When the aqueous species Cr(C3H4N2)(OH)(H2O)4²⁺ (octahedral, quartet, ligand bound by 1 ring N, protonated at ring N; ligand, in any protonation state: pyrazole) is calculated with B3LYP-D4/C-PCM with 12 explicit outer waters, the mean bond length from Cr to the ligand's ring N is 2.048 Å, the mean bond length from Cr to hydroxide is 1.906 Å, the mean bond length from Cr to water is 2.023 Å, the number of hydrogen bonds donated to the outer waters is 9 and the number of hydrogen bonds accepted from the outer waters is 2.